| crystal | system | theory | remark | ΔE_rem (minimum over sites found, any ligands supplied by the surface) [eV] |
|---|---|---|---|---|
| β-phase Si₃N₄(0001) with 6.0 NH₂ and 6.0 NH per nm² and 2.7 HF per nm² adsorbed on it | removal of one surface atom as NH3(g), in-plane supercell area: 1.50 nm2 | rev-vdW-DF2//r²SCAN+rVV10 | not checked against measurements; an upper bound | 0.54 |
| initially unpassivated, dimerized silicon (100) in the buckled p(2×2) structure, after taking up 0.8 HBr per nm² by adsorption | removal of one surface atom as SiBr(g), in-plane supercell area: 1.18 nm2 | r²SCAN+rVV10 | not checked against measurements; an upper bound | 6.26 |
| O-covered Pt(111) at a coverage of 22.5 O atoms/nm², starting from the clean surface | removal of one surface atom as PtO2(g), in-plane supercell area: 0.80 nm2 | rev-vdW-DF2//r²SCAN+rVV10 | not checked against measurements; a rebuilt layer, which a real surface needn't reach; an upper bound | 4.66 |
| InP(110) slab with 2.0 HCl per nm² adsorbed on its originally bare surface | removal of one surface atom as InCl(g), in-plane supercell area: 1.47 nm2 | RPBE//r²SCAN+rVV10 | not checked against measurements; an upper bound | 1.62 |
| initially bare Cu(100), after adsorbing 15.8 O per nm² | removal of one surface atom as Cu(g), 1.01 nm² cell | r²SCAN+rVV10 | not checked against measurements; a rebuilt layer, which a real surface needn't reach; an upper bound; r2SCAN+rVV10's magnetism here may be an artefact | 4.64 |
| F/Ge(100), coverage 7.8 F nm⁻², adsorbed on the clean p(2×2) buckled-dimer reconstruction | removal of one surface atom as GeF(g), in-plane supercell area: 1.28 nm2 | rev-vdW-DF2//r²SCAN+rVV10 | not checked against measurements; a rebuilt layer, which a real surface needn't reach; an upper bound | 3.40 |
| bixbyite-type Y₂O₃(111) with 9.3 HF per nm² adsorbed on the clean surface | removal of one surface atom as YF3(g), in-plane supercell area: 1.94 nm2 | HSE06//r²SCAN+rVV10 | not checked against measurements; a rebuilt layer, which a real surface needn't reach; an upper bound | 4.10 |
| H-covered Ir(111) at a coverage of 15.7 H atoms/nm², starting from the clean surface | removal of one surface atom as IrH(g), in-plane supercell area: 0.76 nm2 | RPBE//r²SCAN+rVV10 | not checked against measurements; an upper bound | 6.02 |
| 4H-SiC(0001), with one H on each top Si atom, after adsorbing 6.1 HF per nm² | removal of one surface atom as SiF3(g), in-plane supercell area: 0.98 nm2 | r²SCAN+rVV10 | not checked against measurements; a rebuilt layer, which a real surface needn't reach; an upper bound; on the hexagonally stacked one of this polytype's two terraces | 3.38 |
| initially bare bixbyite In₂O₃(111) surface after replacement of 6.8 O/nm² with F (2 F per O replaced) | removal of one surface atom as InF3(g), in-plane supercell area: 1.78 nm2 | RPBE//r²SCAN+rVV10 | not checked against measurements; a rebuilt layer, which a real surface needn't reach; an upper bound | 3.05 |
| initially uncovered monoclinic-phase HfO₂ (1̄11) facet following adsorption of 5.3 HF per square nanometre | removal of one surface atom as HfF4(g), in-plane supercell area: 1.31 nm2 | RPBE//r²SCAN+rVV10 | not checked against measurements; a rebuilt layer, which a real surface needn't reach; an upper bound | 3.92 |
| initially bare NiAl(110), after adsorbing 17.3 O per nm² | removal of one surface atom as NiO(g), 0.92 nm² cell | r²SCAN+rVV10 | not checked against measurements; a rebuilt layer, which a real surface needn't reach; an upper bound; r2SCAN+rVV10's magnetism here may be an artefact | 7.39 |
| AlN(101̄0) slab with 4.3 HCl per nm² adsorbed on its originally bare surface | removal of one surface atom as AlCl3(g), in-plane supercell area: 0.93 nm2 | HSE06//r²SCAN+rVV10 | not checked against measurements; an upper bound | 6.66 |
| hydroxyl-covered β-Ga₂O₃(010) (terminal OH: 5.8/nm², bridging OH: 5.8/nm²) after an uptake of 1.5 HCl/nm² | removal of one surface atom as H2O(g), in-plane supercell area: 1.37 nm2 | rev-vdW-DF2//r²SCAN+rVV10 | not checked against measurements; an upper bound | 0.93 |
| RuAl(110) surface carrying 8.0 adsorbed bromine atoms per nm², with no adsorbates beforehand | removal of one surface atom as AlBr3(g), in-plane supercell area: 1.00 nm2 | r²SCAN+rVV10 | not checked against measurements; an upper bound; r2SCAN+rVV10's magnetism here may be an artefact | 4.75 |
| HCl/a-InGaZnO₄ (coverage 7.7 nm⁻², clean starting surface) | removal of one surface atom as GaCl3(g), in-plane supercell area: 1.16 nm2 | HSE06//r²SCAN+rVV10 | not checked against measurements; a rebuilt layer, which a real surface needn't reach; an upper bound; one patch of a glass that a learned potential made | 3.27 |
| TiN(100) surface carrying 5.6 adsorbed oxygen atoms per nm², with no adsorbates beforehand | removal of one surface atom as Ti(g), in-plane supercell area: 0.71 nm2 | r²SCAN+rVV10 | not checked against measurements; a rebuilt layer, which a real surface needn't reach; an upper bound | 11.77 |
| Cl-covered Al(100) at a coverage of 0.8 Cl atoms/nm², starting from the clean surface | removal of one surface atom as AlCl(g), in-plane supercell area: 1.27 nm2 | rev-vdW-DF2//r²SCAN+rVV10 | not checked against measurements; an upper bound | 1.94 |
| Si₀.₅Ge₀.₅(100)-(2×1) precovered with 1 ML Cl (one per dimer atom), after adsorptive uptake of 0.8 O/nm² | removal of one surface atom as SiO(g), in-plane supercell area: 1.23 nm2 | rev-vdW-DF2//r²SCAN+rVV10 | not checked against measurements; a rebuilt layer, which a real surface needn't reach; an upper bound; one random arrangement of the alloy | 4.06 |
| O-covered Rh(100) at a coverage of 20.9 O atoms/nm², starting from the clean surface | removal of one surface atom as RhO2(g), in-plane supercell area: 1.15 nm2 | r²SCAN+rVV10 | not checked against measurements; a rebuilt layer, which a real surface needn't reach; an upper bound; its electronic state is in doubt; r2SCAN+rVV10's magnetism here may be an artefact; this coverage is unstable against its neighbours, or a lower structure was missed | 6.99 |
| pristine GaAs(110) surface | removal of one surface atom as Ga(g), in-plane supercell area: 1.35 nm2 | rev-vdW-DF2//r²SCAN+rVV10 | not checked against measurements; an upper bound | 4.36 |
| hydroxylated wurtzite ZnO(0001) with 5.6 bridging OH per nm², after adsorbing 3.7 HF per nm² | removal of one surface atom as H2O(g), in-plane supercell area: 1.08 nm2 | rev-vdW-DF2//r²SCAN+rVV10 | not checked against measurements; a rebuilt layer, which a real surface needn't reach; an upper bound; the polar slab has an unscreened field | 1.29 |
| S-covered Ru(0001) at a coverage of 5.3 S atoms/nm², starting from the clean surface | removal of one surface atom as Ru(g), in-plane supercell area: 0.76 nm2 | rev-vdW-DF2//r²SCAN+rVV10 | not checked against measurements; an upper bound | 9.01 |
| MgO(100), initially unterminated, after 8.5 O/nm² were exchanged for 2 F each | removal of one surface atom as MgF2(g), in-plane supercell area: 1.41 nm2 | r²SCAN+rVV10 | not checked against measurements; a rebuilt layer, which a real surface needn't reach; an upper bound | 4.95 |